Computed values

DFT (PBEsol) gives KCs2I3 [P-3m1, trigonal] an elastic Debye temperature of 102.5 K. DFT (PBEsol) gives PdRb2F3Br [Amm2, orthorhombic] an elastic Debye temperature of 172.1 K.